1. Ba5SnS6 (C2/m), (010) surface, 13.3 Å film: hybrid DFT (HSE06) γ_surf 0.5 J/m^2
2. AgCsTeS3(001) slab (P2_1/c, monoclinic), 12.2 Å thick layer: DFT (r2SCAN) (remark: doubtful: it includes the strain energy of another functional's geometry) γ_surf 0.5 J/m^2
3. Y2CN2O2(11-20) slab (P-3m1, trigonal), 7.4 Å thick layer: MACE-MPA-0 (machine-learned potential) γ_surf 1.0 J/m^2
4. NiNbGe(100) slab (Pnma, orthorhombic), 9.4 Å thick layer: hybrid DFT (HSE06) (remark: doubtful: it includes the strain energy of another functional's geometry) γ_surf 2.9 J/m^2